Computed values

SrFeCuAs2 in No. 119 by r2SCAN meta-GGA -> minimum copper–arsenic bond distance d_min 2.43 Å, minimum iron–arsenic bond distance d_min 2.43 Å, minimum strontium–arsenic bond distance d_min 3.31 Å
lindgrenite (Cu3Mo2O8(OH)2) by r2SCAN meta-GGA -> minimum oxygen–hydrogen bond distance d_min 0.98 Å, minimum molybdenum–oxygen bond distance d_min 1.75 Å, minimum copper–oxygen bond distance d_min 1.91 Å
NaZn(BH4)3 in No. 14 by r2SCAN meta-GGA -> minimum boron–hydrogen bond distance d_min 1.20 Å, minimum zinc–hydrogen bond distance d_min 1.81 Å, minimum sodium–hydrogen bond distance d_min 2.34 Å
titanium(III) oxide (Ti2O3) in No. 9 by r²SCAN+U -> minimum titanium–oxygen bond distance d_min 1.95 Å
BiCuRuO5 in C2/c by r2SCAN meta-GGA -> minimum ruthenium–oxygen bond distance d_min 1.80 Å, minimum copper–oxygen bond distance d_min 1.90 Å, minimum bismuth–oxygen bond distance d_min 2.16 Å
Au4ZnGa in No. 36 by r2SCAN meta-GGA -> minimum gold–gallium bond distance d_min 2.53 Å, minimum gold–zinc bond distance d_min 2.56 Å
Cs2KSnF8 in No. 10 by r2SCAN meta-GGA -> d_NN(F–F) 1.96 Å, minimum tin–fluorine bond distance d_min 1.96 Å, minimum potassium–fluorine bond distance d_min 2.69 Å, minimum cesium–fluorine bond distance d_min 2.88 Å
Mn4NiAl5 in No. 123 by r2SCAN meta-GGA -> minimum nickel–aluminum bond distance d_min 2.48 Å, minimum manganese–aluminum bond distance d_min 2.65 Å
Rh5Te8 in P-3m1 by r2SCAN meta-GGA -> minimum rhodium–tellurium bond distance d_min 2.65 Å
Zr2PdSb in P21/m by r2SCAN meta-GGA -> minimum palladium–antimony bond distance d_min 2.73 Å, minimum zirconium–palladium bond distance d_min 2.73 Å, minimum zirconium–antimony bond distance d_min 2.91 Å
RbPbNbO4 in No. 11 by r2SCAN meta-GGA -> minimum niobium–oxygen bond distance d_min 1.80 Å, minimum lead–oxygen bond distance d_min 2.23 Å, minimum rubidium–oxygen bond distance d_min 2.80 Å
EuMoH5 in No. 11 by r2SCAN meta-GGA -> minimum molybdenum–hydrogen bond distance d_min 1.77 Å, minimum europium–hydrogen bond distance d_min 2.42 Å
Tl3Nd2AcTe6 in No. 12 by r²SCAN+rVV10 -> minimum neodymium–tellurium bond distance d_min 3.18 Å, minimum actinium–tellurium bond distance d_min 3.30 Å, minimum thallium–tellurium bond distance d_min 3.40 Å
LaPt4Ga in No. 187 by r2SCAN meta-GGA -> minimum platinum–gallium bond distance d_min 2.63 Å, d_NN(Pt–Pt) 2.65 Å, minimum lanthanum–gallium bond distance d_min 3.20 Å
MgCoAs2O7 in P21/c by r²SCAN+U -> minimum arsenic–oxygen bond distance d_min 1.65 Å, minimum cobalt–oxygen bond distance d_min 1.98 Å, minimum magnesium–oxygen bond distance d_min 2.05 Å
FeRuIr2 in No. 139 by r2SCAN meta-GGA -> minimum iron–ruthenium bond distance d_min 2.67 Å, d_NN(Ir–Ir) 2.67 Å
CsAgGa2Cl8 in P-3 by r²SCAN+rVV10 -> minimum gallium–chlorine bond distance d_min 2.19 Å, minimum silver–chlorine bond distance d_min 2.73 Å, minimum cesium–chlorine bond distance d_min 3.69 Å
Sr4Ag3Au5 in No. 6 by r2SCAN meta-GGA -> minimum silver–gold bond distance d_min 2.77 Å, d_NN(Au–Au) 2.81 Å, minimum strontium–gold bond distance d_min 3.24 Å
Ta4VTe4 in No. 55 by r²SCAN+rVV10 -> d_NN(V–V) 2.40 Å, minimum tantalum–vanadium bond distance d_min 2.65 Å, minimum tantalum–tellurium bond distance d_min 2.84 Å
KCdIn6 in No. 123 by r2SCAN meta-GGA -> d_NN(In–In) 2.85 Å, minimum cadmium–indium bond distance d_min 2.99 Å, minimum potassium–indium bond distance d_min 3.89 Å
MgRuTeO6 in P42nm by r2SCAN meta-GGA -> minimum tellurium–oxygen bond distance d_min 1.94 Å, minimum ruthenium–oxygen bond distance d_min 1.97 Å, minimum magnesium–oxygen bond distance d_min 2.02 Å
C9H7NO4 in No. 4 by r²SCAN+rVV10 -> minimum hydrogen–oxygen bond distance d_min 1.01 Å, minimum carbon–hydrogen bond distance d_min 1.08 Å, minimum oxygen–nitrogen bond distance d_min 1.23 Å, minimum carbon–oxygen bond distance d_min 1.24 Å, d_NN(C–C) 1.34 Å
NaNb2PS10 in No. 15 by r²SCAN+rVV10 -> minimum phosphorus–sulfur bond distance d_min 2.00 Å, d_NN(S–S) 2.02 Å, minimum niobium–sulfur bond distance d_min 2.46 Å, minimum sodium–sulfur bond distance d_min 2.81 Å
K3IrCl6 in No. 14 by r²SCAN+rVV10 -> minimum iridium–chlorine bond distance d_min 2.35 Å, minimum potassium–chlorine bond distance d_min 2.98 Å